Simulation summary

2H-tungsten disulfide (P63/mmc), Ge_W center
functional: HSE06 hybrid DFT
(0/-) thermodynamic transition level above the valence band edge: 0.27 eV
(0/-) thermodynamic transition level below the conduction band edge: 1.32 eV
(-/2-) thermodynamic transition level above the valence band edge: 0.91 eV
(-/2-) thermodynamic transition level below the conduction band edge: 0.68 eV

nickel cluster containing 4 atoms, supported on silver(111), lowest-energy structure found, unreacted with the surface
functional: RPBE
remark: the same calculation in r2SCAN+rVV10 missed its lab check
island binding energy per atom with respect to well-separated adatoms (> 0 if bound): 0.75 eV
E_(N−1) + E_1 − E_N (adsorbed clusters and isolated adatom): 1.10 eV
energy per atom relative to the bulk metal: 1.34 eV
average energy per atom needed to remove all atoms of the cluster from the surface to vacuum as free atoms: 2.80 eV
dissociation energy into adsorbed 2-atom and 2-atom clusters: 1.63 eV